{"formula": "an antiparallel bilayer of HfS2 in AbC CbA stacking", "case": "sites lettered from the bottom, anions in capitals", "xc": "optB86b-vdW", "remark": "not checked against measurements; sensitive to the choice of valence shells", "stacking energy with respect to AbC AcB [meV per unit cell]": 60.09, "spacing of the atomic planes bounding the van der Waals gap [angstrom]": 3.490}
{"formula": "OH-terminated amorphous SiO2 (4.1 OH nm⁻²)", "case": "reaction [C6H5N]H* + MoO2Cl2 → [C6H5N]MoO2Cl* + HCl at a full inhibitor layer of aniline (bound by aniline + OH* → C6H6N* + H2O; 3.4 per nm²), 1.45 nm² cell, gas at 10 Pa", "xc": "transition-state theory on optB88-vdW//r2SCAN+rVV10", "remark": "not checked against measurements; one patch of a glass that a learned potential made; the slab has a lower form; with estimated vibrations", "base-10 logarithm of the unimolecular rate constant from the adsorbed state in s⁻¹ at 400 °C": -0.4}
{"formula": "S substituting for Si at the metastable form of the coincidence interface of tetragonal MoSi2(110) with O-terminated α-quartz SiO2(0001)", "case": "one solute atom per 1.59 nm², matched at 9:7 surface cells, rotated by 19°, SiO2 strained by 4.4% and 4%", "xc": "RPBE", "remark": "the same calculation in r2SCAN missed its lab check; an idealized interface, with no sites tried inside the SiO2; the partner has distorted; the clean interface may be only metastable; the conductor would break within itself first; the fracture surfaces are metastable; the bare oxygen-rich face may have a lower form", "change in ideal work of separation per segregant atom, Rice-Wang thermodynamic model, segregant on the MoSi2 fracture surface (negative if embrittling) [eV]": -1.17}
{"formula": "amorphous phase of In-Ga-Zn-O with 4:2:3 cation stoichiometry", "case": "O atom (neighbours Zn at 1.86 Å (which has 4 O), Zn at 1.94 Å (4 O), In at 2.06 Å (4 O)), defect-free, quenched sample 3, 1 eV broadening, energy scale calibrated to ZnO's measured peak", "xc": "LAK with a full core hole on r2SCAN geometries", "remark": "such values missed their lab check; a learned potential made the glass", "oxygen K-edge photoabsorption onset (defined by σ reaching 0.25 Mb) [eV]": 531.50, "centre of gravity of the oxygen K-edge X-ray absorption spectrum over 528–548 eV [eV]": 538.42, "O K-edge XAS peak position (1st of 3 peaks) [eV]": 534.4, "absorption peak position E_peak at the O K edge (peak 2 of 3) [eV]": 536.4, "O K-edge absorption peak energy (3rd of 3 peaks) [eV]": 545.0}
{"formula": "a-ZrO2", "case": "one H2 molecule, at one cell's bottleneck, in a ring of 4 Zr and 4 O atoms, centred 1.66 Å from the nearest atom of the undisturbed glass, closest contact H to O 1.57 Å", "xc": "r2SCAN+rVV10", "remark": "not checked against measurements; a learned potential made the glass; for the intact gas, which may also react with the glass", "overall permeation barrier along the optimal minimum-energy path (MEP) through the glass, referenced to the isolated gas species [eV]": 2.06, "diffusion activation energy ED (maximum along the most favourable pathway through the glass, measured from the most stable site) [eV]": 1.73, "zero-point contribution to the permeation barrier [eV]": 0.20}
{"formula": "p(2×2) asymmetric-dimer reconstruction of clean Si(100)", "case": "P atom (bonded to 3 Cl, and to Si of the surface) of intact adsorbed PCl3, coverage 0.85 per nm²", "xc": "PBEsol ΔSCF on r2SCAN+rVV10 geometries", "remark": "not checked against measurements; at best metastable, as a reacted form is lower; less sure, as electrons probably drifted into a level that the hole pulls down", "ΔEB(P 2p3/2) relative to P bound to 3 Cl in PCl3(g) [eV]": -1.93}
{"formula": "amorphous phase of In-Ga-Zn-O with 1:3:6 cation stoichiometry", "case": "In atom (bonded to 5 O; 2.73 Å from the defect) at interstitial H (charge -1; as H on metal; nearest metals Zn at 1.7 Å, In at 1.8 Å, In at 2.7 Å, Zn at 3.3 Å and In at 3.4 Å)", "xc": "LAK on r2SCAN geometries", "remark": "such values missed their lab check, which had only other elements; a learned potential made the glass; usually not the lowest form at this charge", "C_Q (e²qQ/h) of ¹¹⁵In [MHz]": 188}
{"formula": "amorphous HfO2 with 6.7 OH per nm²", "case": "reaction C4H7O2* + H* → nPrCOOH at a full inhibitor layer of butanoic acid (bound by nPrCOOH + OH* → C4H7O2* + H2O; 5.0 per nm²), 1.19 nm² cell", "xc": "transition-state theory on r2SCAN+rVV10", "remark": "this method missed its lab check on layers' densities and losses; one patch of a glass that a learned potential made", "log10 k in s⁻¹ for the product desorption step at 250 °C": 7.9}
{"formula": "gaseous Ga(OH2)", "case": "name: aquagallium", "xc": "binary-encounter-Bethe (BEB) theory on Hartree-Fock orbitals with an ωB97M-V threshold", "remark": "not checked against measurements", "total ionization cross section at an incident electron energy of 50 eV [Å²]": 7.05, "total ionization cross section at an incident electron energy of 70 eV [Å²]": 6.97, "total ionization cross section at an incident electron energy of 100 eV [Å²]": 6.52, "total ionization cross section at an incident electron energy of 200 eV [Å²]": 5.09, "total ionization cross section at an incident electron energy of 500 eV [Å²]": 3.12, "total ionization cross section at an incident electron energy of 1000 eV [Å²]": 1.97}
{"formula": "reaction (SiF3)2O(g) → SiF3OSiF2(g) + F(g)", "case": "parent molecule: hexafluorodisiloxane", "xc": "CCSD(T)//ωB97X-D3(BJ)", "remark": "not checked against measurements", "energy required to break the bond at T = 0 K [eV]": 7.10}
{"formula": "tricobalt boride", "sg": "Pnma", "xc": "r2SCAN+rVV10//rev-vdW-DF2", "remark": "not checked against measurements", "E_form [eV per atom]": -0.14}
{"formula": "OH-terminated amorphous InGaZnO4 (6.9 OH nm⁻²)", "case": "reaction O-H* + Hf(NMe2)4 → O-Hf(NMe2)3* + HNMe2 (Hf(NMe2)4 = tetrakis(dimethylamido)hafnium) at a full inhibitor layer of (dimethylamino)trimethylsilane (bound by SiMe3(NMe2) + H* → SiC3H9* + C2H7N; 3.4 per nm²), 1.16 nm² cell", "xc": "r2SCAN+rVV10", "remark": "not checked against measurements; a surface atom is drawn up, over an unknown barrier; one patch of a glass that a learned potential made; the slab has a lower form", "E(adsorbed products) − E(separated reactants) [eV]": 0.73, "ΔEr for non-interacting reactants going to non-interacting products [eV]": 0.70}